| Compound | Space group | Case | Theory | Remark | Result |
|---|---|---|---|---|---|
| gas-phase reaction Ru(CH2CHCH2)2(cod) → RuH(CH2CHCH2)(cod) + CH2CCH2 | - | cod: 1,5-cyclooctadiene | optB88-vdW//PBE0-D3(BJ) | not checked against measurements | heat of reaction, ΔH, at 298 K 215.0 kJ mol⁻¹ |
| gaseous NEtMe | - | name: ethylmethylaminyl radical | r²SCAN-D4//ωB97X-D3(BJ) | not checked against measurements | IP_vert 9.18 eV; first adiabatic ionization energy (cation relaxes to a rearranged structure) 5.37 eV; E(neutral) − E(anion) with both at the neutral equilibrium geometry 0.28 eV; VDE (anion) 0.55 eV |
| reaction Ru(dmpd)* + O* → Ru(CH3C(CH2)CHC(CH2)CH2)* + OH* on Ru(10-15) | - | dmpd: 2,4-dimethylpentadienyl | RPBE//rev-vdW-DF2 | this method puts whole depositions too far uphill | energy of reaction with all species adsorbed separately 0.22 eV |
| unsupported (111) nanosheet comprising 5 cationic layers of orthorhombic Pbcn-HfO2 | - | hkl relative to a 4.9 Å × 5.7 Å × 5.2 Å cell, unpassivated | r²SCAN+rVV10 | not checked against measurements | layer-averaged cation Bader charge (cation layer 1 from the surface, mean of top and bottom) 2.61 e; layer-averaged cation Bader charge (cation layer 2 from the surface, mean of top and bottom) 2.67 e; layer-averaged cation Bader charge (cation layer 3 from the surface, mean of top and bottom) 2.67 e |
| beta-Si3N4 | P63/m | Fe on Si's site, net spin 5 μB at charge -1 and 4 μB at charge -2 | DD-r²SCAN | - | configuration-coordinate difference ΔQ between the q = -1 and q = -2 equilibrium geometries 0.74 amu^½ Å; max. atomic displacement, -1/-2 0.07 angstrom |
| bare MgO (100) substrate | - | Si atom (bonded to 3 H and N, and to O of the surface) of intact adsorbed trisilylamine, θ = 0.71 nm⁻² | PBEsol ΔSCF on r²SCAN+rVV10 geometries | its lab check passed, but had no case like this; at best metastable, as a reacted form is lower | binding energy Eb of the silicon 2p3/2 level with respect to the vacuum level of the surface without adsorbates (calibrated to one measured line) 105.46 eV |
| amorphous InGaZnO4 | - | O atom (bonded to 1 In and 2 Zn; 3.98 Å from the defect) at interstitial H (charge +1; as a hydroxyl; nearest metals In at 2.6 Å, In at 2.6 Å, In at 2.8 Å, Ga at 3.3 Å and In at 3.3 Å) | HSE06 on r²SCAN geometries | such values missed their lab check; a learned potential made the glass | oxygen-17 quadrupolar coupling C_Q 5.22 MHz |
| amorphous In-Ga oxide (In:Ga = 1:2) | - | Ga atom (bonded to 5 O; to 6 O without the defect; 3.74 Å from the defect) at an O vacancy (charge 0; the missing O was bonded to 1 In and 2 Ga; nearest metals Ga at 1.6 Å, Ga at 1.8 Å, In at 2.2 Å, Ga at 3.2 Å and Ga at 3.5 Å) | HSE06 on r²SCAN geometries | such values missed their lab check; a learned potential made the glass | ⁷¹Ga quadrupolar coupling constant C_Q -23.0 MHz |